According to GGA-PBE, a sheet of PtS2 has a wavenumber of the lowest-lying optical phonon at the Brillouin zone centre (negative if imaginary) of 287.7 cm-1.
At the MACE-MPA-0 (machine-learned potential) level, ordered BaHfSe1.5Te1.5 (P-6m2, hexagonal) shows a mean atomic volume of 32.4 Å³ per atom.
At the PET-OMat-S (machine-learned potential) level, ordered Sn0.125Si0.375Ge0.5 (P3m1, trigonal) ((11-20) plane strained biaxially by +1%, remaining dimensions unchanged) shows an energy relative to the unstrained structure of 2.241 meV atom⁻¹ and a mean in-plane normal stress in the tension-positive convention of 1.487 GPa.
At the GGA-PBEsol level, TiCo2Ta (P4/mmm, tetragonal) (+1.2% shear deformation between [001] and [110]) shows an average distance from each atom to its closest neighbor of 2.578 Å, a shortest Co–neighbor distance in the first coordination shell of 2.578 Å and a maximum distance from Co to its first-shell neighbors of 2.599 Å.